crystal	case	method	remark	result
α-cristobalite SiO2(101) terminated by 4.9 non-geminal single silanol groups per nm²	reaction O-SiH2(SiH3)* + O3 → O-SiH(SiH3)(OOOH)* (oxidant's insertion; following O-H* + Si3H8 → O-SiH2(SiH3)* + SiH4; the grafted Si is bonded to one O of the surface), 1.63 nm² cell	transition-state theory on r²SCAN+rVV10	not checked against measurements; one determinant describes ozone poorly	log10 of the rate constant of crossing the barrier in s⁻¹ (from the adsorbed state, 300 °C) 10.7; log10 of the rate constant of crossing the barrier in s⁻¹ (from the adsorbed state, 400 °C) 10.9
hydroxylated α-Al2O3(0001), with 15.3 bridging OH per nm²	reaction O-H* + O-Ga(OH)2* → (O)2Ga(OH)* + H2O (condensation; following O-H* + GaMe3 → O-GaMe2* + CH4 and then O-GaMe2* + H2O → O-GaMe(OH)* + CH4 and then O-GaMe(OH)* + H2O → O-Ga(OH)2* + CH4; the grafted Ga is bonded to one O and one OH of the surface), 1.37 nm² cell	transition-state theory on rev-vdW-DF2//r²SCAN+rVV10	not checked against measurements; the products lie above the transition state	log10 of the rate constant of crossing the barrier in s⁻¹ (100 °C) 3.0; log10 of the rate constant of crossing the barrier in s⁻¹ (200 °C) 5.0; log10 of the rate constant of crossing the barrier in s⁻¹ (300 °C) 6.3; log10 of the rate constant of crossing the barrier in s⁻¹ (400 °C) 7.2
H-terminated Ge(110) except at the reaction site	reaction Ga(C2H5)3(g) → Ga(C2H5)2* + C2H5* (dissociative adsorption) at two bonded surface atoms (bare Ge and bare Ge), 1.36 nm² cell	transition-state theory on HSE06-D3(BJ)//r²SCAN+rVV10 with a ωB97M-V cluster correction	r2SCAN+rVV10 missed its lab check on barriers; a lower path may exist	log10 of the rate constant of crossing the barrier in s⁻¹ (from the adsorbed state, 300 °C) 10.4; log10 of the rate constant of crossing the barrier in s⁻¹ (from the adsorbed state, 400 °C) 10.7; log10 of the rate constant of crossing the barrier in s⁻¹ (from the adsorbed state, 500 °C) 11.0
Si(100)-(2×1):H (one H per dimer atom)	reaction Si-H* + Al2Me6 → Si-Al2Me5* + CH4 (ligand exchange on a hydrogen-ended surface), 1.18 nm² cell	transition-state theory on HSE06-D3(BJ)//r²SCAN+rVV10	not checked against measurements	log10 of the rate constant of crossing the barrier in s⁻¹ (from the adsorbed state, 100 °C) -8.3; log10 of the rate constant of crossing the barrier in s⁻¹ (from the adsorbed state, 200 °C) -3.8; log10 of the rate constant of crossing the barrier in s⁻¹ (from the adsorbed state, 300 °C) -0.9; log10 of the rate constant of crossing the barrier in s⁻¹ (from the adsorbed state, 400 °C) 1.1
otherwise unpassivated InN(10-10) surface	reaction Ga(CH3)2* → GaCH3* + CH3* (decomposition of an adsorbed fragment; the group's CH3 moves to a surface In atom that is three or more bonds from its site, and its Ga atom bonds to a surface N atom that is two bonds from its site) at two bonded surface atoms (In-H and N-Ga(CH3)2), 1.61 nm² cell	transition-state theory on HSE06-D3(BJ)//r²SCAN+rVV10	r2SCAN+rVV10 missed its lab check on barriers	log10 of the rate constant of crossing the barrier in s⁻¹ (400 °C) 9.0; log10 of the rate constant of crossing the barrier in s⁻¹ (550 °C) 9.6; log10 of the rate constant of crossing the barrier in s⁻¹ (700 °C) 10.0
Cl-terminated Si0.5Ge0.5(100)-(2×1) with one Cl per dimer atom	etch step (*Si)SiCl3 + *Ge-Cl → *Si-*Ge + SiCl4(g), where the two that stay were already bonded before the step (SiCl4 leaving, with a neighbour's Cl; once the site has reacted with 2 HCl), at the Si that starts bonded to Cl at 2.04, Cl at 2.04, Cl at 2.04 and Si at 2.38 Å, whose 2.38 Å bond breaks, 1.22 nm² cell	transition-state theory on rev-vdW-DF2//r²SCAN+rVV10	r2SCAN+rVV10 missed its lab check on barriers; includes the strain of a crowded layer; one random arrangement of the alloy	log10 of the rate constant of crossing the barrier in s⁻¹ (25 °C) -6.9; log10 of the rate constant of crossing the barrier in s⁻¹ (250 °C) 1.7; log10 of the rate constant of crossing the barrier in s⁻¹ (600 °C) 6.4
CdF2(111)	ligand transfer F* + BCl3 → Cl* + BFCl2, which hands Cl to a top Cd atom (originally bonded to 7 F), 1.50 nm² cell	transition-state theory on rev-vdW-DF2//r²SCAN+rVV10	r2SCAN+rVV10 missed its lab check on barriers; a barrierless path may exist; the saddle may be that of another motion	log10 of the rate constant of crossing the barrier in s⁻¹ (from the adsorbed state, 150 °C) 11.7; log10 of the rate constant of crossing the barrier in s⁻¹ (from the adsorbed state, 250 °C) 11.9; log10 of the rate constant of crossing the barrier in s⁻¹ (from the adsorbed state, 350 °C) 12.0
otherwise H-capped (11-20) surface of the 4H polytype of SiC	reaction SiH2Cl* + H* → SiH2* + HCl(g) (elimination from an adsorbed fragment; the group's Cl leaves with the other site's H) at two bonded surface atoms (Si-SiH2Cl and C-H), 1.07 nm² cell	transition-state theory on r²SCAN+rVV10	not checked against measurements; the reference surface relaxed to a lower form	log10 of the rate constant of crossing the barrier in s⁻¹ (1100 °C) 0.4; log10 of the rate constant of crossing the barrier in s⁻¹ (1350 °C) 2.4; log10 of the rate constant of crossing the barrier in s⁻¹ (1600 °C) 3.9
bare GaAs(110)	etch step *AsH2 + *AsH → *As + AsH3(g) (AsH3 forming from AsH2 and a neighbouring AsH; once the site has reacted with 3 HBr), 1.35 nm² cell	transition-state theory on RPBE//r²SCAN+rVV10	not checked against measurements; the initial surface may have a lower form; the products lie above the transition state	log10 of the rate constant of crossing the barrier in s⁻¹ (25 °C) 3.5; log10 of the rate constant of crossing the barrier in s⁻¹ (250 °C) 7.3; log10 of the rate constant of crossing the barrier in s⁻¹ (600 °C) 9.4
β-Si3N4(0001) with respective NH2 and NH surface densities of 6.0 and 6.0 nm⁻²	reaction N-AlMeCl* + N2H4 → N-AlCl(NHNH2)* + CH4 (co-reactant's ligand exchange; following N-H* + AlMe2Cl → N-AlMeCl* + CH4; the grafted Al is bonded to one N and two NH2 of the surface), 1.50 nm² cell	transition-state theory on r²SCAN+rVV10	this method missed its lab check on barriers	log10 of the rate constant of crossing the barrier in s⁻¹ (from the adsorbed state, 300 °C) 0.5; log10 of the rate constant of crossing the barrier in s⁻¹ (from the adsorbed state, 400 °C) 2.1
hydroxylated monoclinic HfO2(-111), with 2.3 terminal OH and 2.3 bridging OH per nm²	reaction O-H* + O-Mg(OH)* → (O)2Mg* + H2O (condensation; following O-H* + MgCp2 → O-Mg(C5H5)* + CpH and then O-Mg(C5H5)* + H2O → O-Mg(OH)* + CpH; the grafted Mg is bonded to two O and one OH of the surface), 1.31 nm² cell	transition-state theory on rev-vdW-DF2//r²SCAN+rVV10	not checked against measurements; the products lie above the transition state	log10 of the rate constant of crossing the barrier in s⁻¹ (100 °C) -2.5; log10 of the rate constant of crossing the barrier in s⁻¹ (200 °C) 0.9; log10 of the rate constant of crossing the barrier in s⁻¹ (300 °C) 3.1; log10 of the rate constant of crossing the barrier in s⁻¹ (400 °C) 4.7
uncovered InP(110) surface	reaction MeOH → OMe* + H* (dissociative adsorption), 1.47 nm² cell	transition-state theory on rev-vdW-DF2//r²SCAN+rVV10	r2SCAN+rVV10 missed its lab check on barriers	log10 of the rate constant of crossing the barrier in s⁻¹ (from the adsorbed state, 300 °C) 1.9; log10 of the rate constant of crossing the barrier in s⁻¹ (from the adsorbed state, 400 °C) 3.5